ωB97X-D3(BJ) gives the reactant complex of the gas-phase protolysis Ir(cod)Cp + HCl → Ir(cod)Cl + CpH (singlet; cod: 1,5-cyclooctadiene) an entropy with respect to the infinitely separated reactants (298 K, 1 bar) of -138.1 J/(mol K) and a sum of Hirshfeld atomic charges Σq over the fragment from reactant 1 of 0.05 e.
ωB97X-D3(BJ) predicts that the product complex for the gas-phase ligand-exchange reaction Ta(CH3)3Br2 + Al(CH3)3 → Ta(CH3)4Br + Al(CH3)2Br (singlet spin state) has an entropy with respect to the infinitely separated reactants (298 K, 1 bar) of -193.0 J/(mol K), a r(Br–Al) for the extra bond linking the two reactants of 2.43 Å, a bond order (Mayer) of the additional Br···Al bonding interaction between the reactants of 0.64 and a sum of Hirshfeld atomic charges Σq over the fragment from reactant 1 of 0.13 e.
ωB97X-D3(BJ) gives the pre-reactive complex for gas-phase ligand exchange between Nb(CH3)2Cl3 and Al(CH3)3 to form Nb(CH3)3Cl2 and Al(CH3)2Cl (singlet spin state) an entropy with respect to the infinitely separated reactants (298 K, 1 bar) of -161.3 J/(mol K) and a sum of Hirshfeld atomic charges Σq over the fragment from reactant 1 of 0.23 e.
ωB97X-D3(BJ) predicts that the product complex for the gas-phase ligand-exchange reaction PtHF5 + AlH3 → PtH2F4 + AlH2F (triplet electronic state) (remark: a species has a lower, rearranged form) has an entropy with respect to the infinitely separated reactants (298 K, 1 bar) of -144.0 J/(mol K).